Simulation summary

Crystal, System, Method, Remark, Result
gaseous Zr(OMe)3(SMe), name: (methanethiolato)trimethoxozirconium, binary-encounter-Bethe (BEB) theory on G0W0 levels//ωB97X-D3(BJ), not checked against measurements, "electron-impact ionization rate coefficient (Maxwellian electrons, kT = 2 eV) 9.4e-16 m³/s; electron-impact ionization rate coefficient (Maxwellian electrons, kT = 3 eV) 6.7e-15 m³/s; electron-impact ionization rate coefficient (Maxwellian electrons, kT = 5 eV) 4e-14 m³/s; electron-impact ionization rate coefficient (Maxwellian electrons, kT = 10 eV) 1.9e-13 m³/s"
gaseous MoMe(CO), name: carbonyl(methyl)molybdenum, binary-encounter-Bethe (BEB) theory on G0W0 levels//ωB97X-D3(BJ), not checked against measurements, "electron-impact ionization rate coefficient (Maxwellian electrons, kT = 2 eV) 9.3e-16 m³/s; electron-impact ionization rate coefficient (Maxwellian electrons, kT = 3 eV) 5.4e-15 m³/s; electron-impact ionization rate coefficient (Maxwellian electrons, kT = 5 eV) 2.7e-14 m³/s; electron-impact ionization rate coefficient (Maxwellian electrons, kT = 10 eV) 1.1e-13 m³/s"
gaseous NiCl(NH2), name: amidochloronickel, binary-encounter-Bethe (BEB) theory on G0W0 levels//ωB97X-D3(BJ), not checked against measurements, "electron-impact ionization rate coefficient (Maxwellian electrons, kT = 2 eV) 2.2e-16 m³/s; electron-impact ionization rate coefficient (Maxwellian electrons, kT = 3 eV) 1.9e-15 m³/s; electron-impact ionization rate coefficient (Maxwellian electrons, kT = 5 eV) 1.2e-14 m³/s; electron-impact ionization rate coefficient (Maxwellian electrons, kT = 10 eV) 6.3e-14 m³/s"
gaseous Al(CF3)2, name: bis(trifluoromethyl)aluminium, binary-encounter-Bethe (BEB) theory on G0W0 levels//ωB97X-D3(BJ), not checked against measurements, "electron-impact ionization rate coefficient (Maxwellian electrons, kT = 2 eV) 1.4e-16 m³/s; electron-impact ionization rate coefficient (Maxwellian electrons, kT = 3 eV) 1.2e-15 m³/s; electron-impact ionization rate coefficient (Maxwellian electrons, kT = 5 eV) 9.4e-15 m³/s; electron-impact ionization rate coefficient (Maxwellian electrons, kT = 10 eV) 6.1e-14 m³/s"
gaseous Cu(acac)(SMe2), name: (acetylacetonato)(dimethyl sulfide)copper, binary-encounter-Bethe (BEB) theory on Hartree-Fock orbitals with an ωB97M-V threshold, not checked against measurements; its ionization threshold is unsure, "electron-impact ionization rate coefficient (Maxwellian electrons, kT = 2 eV) 7.8e-16 m³/s"
gaseous PtBr4, name: platinum tetrabromide, binary-encounter-Bethe (BEB) theory on G0W0 levels//ωB97X-D3(BJ), not checked against measurements; a ground state's spin is unsure, "electron-impact ionization rate coefficient (Maxwellian electrons, kT = 2 eV) 8.4e-16 m³/s; electron-impact ionization rate coefficient (Maxwellian electrons, kT = 3 eV) 6.7e-15 m³/s; electron-impact ionization rate coefficient (Maxwellian electrons, kT = 5 eV) 4.1e-14 m³/s; electron-impact ionization rate coefficient (Maxwellian electrons, kT = 10 eV) 1.9e-13 m³/s"
gaseous La(NHMe)3, name: tris(methylamido)lanthanum, binary-encounter-Bethe (BEB) theory on Hartree-Fock orbitals with an ωB97M-V threshold, not checked against measurements, "electron-impact ionization rate coefficient (Maxwellian electrons, kT = 2 eV) 1.1e-15 m³/s; electron-impact ionization rate coefficient (Maxwellian electrons, kT = 3 eV) 6.5e-15 m³/s; electron-impact ionization rate coefficient (Maxwellian electrons, kT = 5 eV) 3.5e-14 m³/s; electron-impact ionization rate coefficient (Maxwellian electrons, kT = 10 eV) 1.6e-13 m³/s"
gaseous RuCl(CO), name: carbonylchlororuthenium, binary-encounter-Bethe (BEB) theory on G0W0 levels//ωB97X-D3(BJ), not checked against measurements; a ground state's spin is unsure, "electron-impact ionization rate coefficient (Maxwellian electrons, kT = 2 eV) 4.4e-16 m³/s; electron-impact ionization rate coefficient (Maxwellian electrons, kT = 3 eV) 3.3e-15 m³/s; electron-impact ionization rate coefficient (Maxwellian electrons, kT = 5 eV) 2e-14 m³/s; electron-impact ionization rate coefficient (Maxwellian electrons, kT = 10 eV) 9.3e-14 m³/s"